Simulation summary

We ran r²SCAN on a (101) slab of RhSn₄ (P4/nbm) (d_slab = 8.5 Å) and found that its N(E) within ~0.2 eV of E_F is 0.401 states/eV per atom.
We ran GGA-PBEsol on a thin (100)-oriented layer of NiAl₂ (~13 Å slab cut parallel to {111} of the cubic parent structure, with In occupying the outermost Al sites) (remark: doubtful: the cells may differ in a second way, such as a distortion that only some of them made, so their differences needn't come from the stated change) and found that its N(E) within ~0.2 eV of E_F is 0.459 states/eV per atom.